{"formula": "Ag2SnSe3", "sg": "Cmc21", "case": "neutral Ag vacancy, Ag-rich", "xc": "DFT-r2SCAN", "E_f [eV]": 0.69}
{"formula": "Ca3Ga2O6", "sg": "I4/mmm", "case": "neutral missing oxygen atom, μ_O at the O-rich limit", "xc": "DFT-r2SCAN", "E_f [eV]": 4.59}
{"formula": "In5SnSb3Te", "sg": "P1", "case": "neutral missing indium atom, μ_In at the In-rich limit", "xc": "DFT-r2SCAN", "E_f [eV]": 2.25}
{"formula": "CaPbTe2", "sg": "P4/mmm", "case": "neutral missing lead atom, μ_Pb at the Pb-rich limit", "xc": "r2SCAN+rVV10", "E_f [eV]": 2.20}
{"formula": "mullite-type BiMn2O5", "case": "neutral missing oxygen atom, μ_O at the O-rich limit", "xc": "DFT-r2SCAN", "E_f [eV]": 3.13}
{"formula": "ScRh4In3", "sg": "I4/mmm", "case": "neutral In vacancy, In-rich", "xc": "DFT-r2SCAN", "E_f [eV]": 1.94}
{"formula": "hexagonal antiperovskite Ba3SbN", "sg": "P63/mmc", "case": "neutral missing nitrogen atom, μ_N at the N-rich limit", "xc": "DFT-r2SCAN", "E_f [eV]": 2.78}
{"formula": "LaRhIn", "sg": "P-62m", "case": "neutral missing lanthanum atom, μ_La at the La-rich limit", "xc": "DFT-r2SCAN", "E_f [eV]": 3.40}
{"formula": "In2TeS2", "sg": "I41md", "case": "neutral missing sulfur atom, μ_S at the S-rich limit", "xc": "r2SCAN+rVV10", "E_f [eV]": 2.02}
{"formula": "kesterite Cu2ZnSnSe4", "sg": "I-4", "case": "neutral Se vacancy, Se-rich", "xc": "DFT-r2SCAN", "E_f [eV]": 1.97}
{"formula": "Rb2TeSe4", "sg": "C2/m", "case": "neutral missing selenium atom, μ_Se at the Se-rich limit", "xc": "DFT-r2SCAN", "E_f [eV]": 0.70}
{"formula": "GaAl4Sb5", "sg": "Imm2", "case": "neutral Al vacancy, Al-rich", "xc": "r2SCAN+rVV10", "E_f [eV]": 2.95}
{"formula": "Bi3AsTe2", "sg": "C2/c", "case": "neutral missing bismuth atom, μ_Bi at the Bi-rich limit", "xc": "r2SCAN+rVV10", "E_f [eV]": -0.34}
{"formula": "Sr2BeSi2O7", "sg": "P-421m", "case": "neutral missing silicon atom, μ_Si at the Si-rich limit", "xc": "DFT-r2SCAN", "E_f [eV]": 12.55}
{"formula": "V4GaC3", "sg": "P63/mmc", "case": "neutral missing carbon atom, μ_C at the C-rich limit", "xc": "DFT-r2SCAN", "E_f [eV]": 0.33}
{"formula": "InAlO3", "sg": "P63/mmc", "case": "neutral O vacancy, O-rich", "xc": "DFT-r2SCAN", "E_f [eV]": 4.97}
{"formula": "InTi5N4", "sg": "P63/mmc", "case": "neutral missing indium atom, μ_In at the In-rich limit", "xc": "DFT-r2SCAN", "E_f [eV]": 1.55}
{"formula": "K3BN2", "sg": "P21/c", "case": "neutral N vacancy, N-rich", "xc": "DFT-r2SCAN", "E_f [eV]": 3.06}
{"formula": "Sm3AuO6", "sg": "P-1", "case": "neutral missing oxygen atom, μ_O at the O-rich limit", "xc": "DFT-r2SCAN", "E_f [eV]": 2.57}
{"formula": "chalcopyrite CuInTe2", "case": "neutral missing copper atom, μ_Cu at the Cu-rich limit", "xc": "DFT-r2SCAN", "E_f [eV]": 0.21}
{"formula": "NdPdSb", "sg": "P63/mmc", "case": "neutral missing antimony atom, μ_Sb at the Sb-rich limit", "xc": "DFT-r2SCAN", "E_f [eV]": 3.40}
{"formula": "chalcopyrite AgGaSe2", "case": "neutral missing selenium atom, μ_Se at the Se-rich limit", "xc": "DFT-r2SCAN", "E_f [eV]": 2.54}
{"formula": "ThSnN", "sg": "P4/nmm", "case": "neutral missing nitrogen atom, μ_N at the N-rich limit", "xc": "DFT-r2SCAN", "E_f [eV]": 3.11}
{"formula": "CsCl-type PdBe", "case": "neutral missing beryllium atom, μ_Be at the Be-rich limit", "xc": "DFT-r2SCAN", "E_f [eV]": 0.67}